BeAl (P-6m2, No. 187), under an applied pressure of 2 GPa by GGA-PBE => volume 12.6 Å³/atom
ScInAl2O6 (R3, No. 146), biaxial ε∥ = -1%, (10-10) plane by GGA-PBEsol => volume 9.9 Å³/atom